formula & space group & case & functional & result \\
\hline
Pb2TeBr2 & No. 166 & - & rev-vdW-DF2 & crystallographic density Dx 6.63 g/cm3; energy relative to competing phases 31 meV atom⁻¹ \\
D022 InPd3 & - & - & GGA-PBE & crystallographic density Dx 10.95 g/cm3; energy relative to competing phases 7 meV atom⁻¹; cohesive energy (E_coh) 3.81 eV/atom; N(EF) 0.39 per eV per atom \\
sodium manganese oxide NaMn3O6 & No. 1 & - & r²SCAN & crystallographic density Dx 4.20 g/cm3; cohesive energy (E_coh) 4.80 eV/atom \\
CaPdGa2 intermetallic & No. 63 & - & r²SCAN & crystallographic density Dx 6.27 g/cm3; cohesive energy (E_coh) 3.67 eV/atom; N(EF) 0.42 per eV per atom \\
lead iron oxide Pb2Fe5O9 & No. 12 & - & r2SCAN+U & crystallographic density Dx 6.03 g/cm3 \\
francium barium neptunium oxide FrBa2NpO6 & No. 2 & treated as non-magnetic & r²SCAN & crystallographic density Dx 7.20 g/cm3 \\
double perovskite IrPr2NaO6 & - & - & r²SCAN & crystallographic density Dx 7.49 g/cm3; energy relative to competing phases -18 meV atom⁻¹ \\
Fe2MnGa intermetallic & No. 139 & - & r²SCAN & crystallographic density Dx 7.69 g/cm3; energy relative to competing phases 81 meV atom⁻¹; cohesive energy (E_coh) 3.90 eV/atom \\